First-principles data

## InO₄Rb₂Tl (P2/m, No. 10), neutral vacant In site (Va(In)), 32-atom cell
r²SCAN+rVV10 results
total spin magnetic moment of the cell: 3 μ_B
maximum spin magnetic moment on a single atom: 0.262 μ_B

## kesterite copper zinc germanium sulfide (I-4, No. 82), Nb replacing Ge (Nb(Ge)), 1 in 4
PBEsol+SOC results
total spin magnetic moment of the cell: 0.936 μ_B
maximum spin magnetic moment on a single atom: 0.632 μ_B
highest atom-resolved orbital moment mL in absolute value: 0.033 μ_B

## Li₂O₄RhSc (P2/m, No. 10), Cd replacing Li (Cd(Li)) (site 2 of 2), 1 in 8
TPSSh results
remark: doubtful
total spin magnetic moment of the cell: 0.250 μ_B
maximum spin magnetic moment on a single atom: 0.050 μ_B

## antiperovskite Fe₃NPt, C replacing N (C(N)), 25% C
HSE06 results
total spin magnetic moment of the cell: 37.22 μ_B
maximum spin magnetic moment on a single atom: 3.028 μ_B

## hexagonal Cs₂F₆GaNa, Hg replacing Na (Hg(Na)), 1 in 4
LDA results
remark: doubtful
total spin magnetic moment of the cell: 0.125 μ_B
maximum spin magnetic moment on a single atom: 0.087 μ_B

## F₆FeMgSn (C2, No. 5), neutral vacant F site (Va(F)) (site 1 of 3), 27-atom cell
r2SCAN results
total spin magnetic moment of the cell: 11 μ_B
maximum spin magnetic moment on a single atom: 3.522 μ_B

## Al₃AsP₂ (Pm, No. 6), neutral vacant As site (Va(As)) (site 1 of 2), 48-atom cell
PBEsol results
total spin magnetic moment of the cell: 0.999 μ_B
maximum spin magnetic moment on a single atom: 0.064 μ_B

## AlInN₄Y₂ (Pm, No. 6), Pb replacing Al (Pb(Al)), 1 in 4
SCAN+rVV10 results
total spin magnetic moment of the cell: 0.926 μ_B
maximum spin magnetic moment on a single atom: 0.224 μ_B

## Al₄As₃P (P-4m2, No. 115), Ge replacing P (Ge(P)), 1 in 4
PBEsol results
remark: doubtful
total spin magnetic moment of the cell: 0.193 μ_B
maximum spin magnetic moment on a single atom: 0.042 μ_B

## H₆Rb₃Rh (Fm-3m, No. 225), Ba replacing Rb (Ba(Rb)) (6-fold site), 1 in 12
WC results
remark: doubtful
total spin magnetic moment of the cell: 0.327 μ_B
maximum spin magnetic moment on a single atom: 0.058 μ_B

## MoS₂Te₂W (R3m, No. 160), Bi replacing S (Bi(S)) (next to 3 Mo), 1 in 8
LDA results
remark: doubtful: the moment doesn't fit the electron count, so bands are partly filled on this k-mesh
total spin magnetic moment of the cell: 0.525 μ_B
maximum spin magnetic moment on a single atom: 0.093 μ_B

## zirconium trisulfide (P2₁/m, No. 11), I replacing S (I(S)) (site 2 of 3), 1 in 24
LDA results
remark: doubtful
total spin magnetic moment of the cell: 0.212 μ_B
maximum spin magnetic moment on a single atom: 0.048 μ_B

## MoSe₃TeV (P3m1, No. 156), Bi replacing vanadium (Bi(V)), 1 in 4
HSE06 results
total spin magnetic moment of the cell: 4.363 μ_B
maximum spin magnetic moment on a single atom: 1.514 μ_B

## AgCu₂PS₄ (Pmn2₁, No. 31), Pd replacing Cu (Pd(Cu)), 6.25% Pd
LDA results
remark: doubtful: the moment doesn't fit the electron count, so bands are partly filled on this k-mesh
total spin magnetic moment of the cell: 0.807 μ_B
maximum spin magnetic moment on a single atom: 0.304 μ_B

## H₆Na₄Ru (R-3c, No. 167), Ir replacing Ru (Ir(Ru)), 1 in 4
OFR2 results
remark: doubtful
total spin magnetic moment of the cell: 0.408 μ_B
maximum spin magnetic moment on a single atom: 0.051 μ_B

## BiO₆SbZn₂ (R-3, No. 148), N replacing O (N(O)), 1 in 18
r2SCAN results
remark: doubtful: the moment doesn't fit the electron count, so bands are partly filled on this k-mesh
total spin magnetic moment of the cell: 0.531 μ_B
maximum spin magnetic moment on a single atom: 0.163 μ_B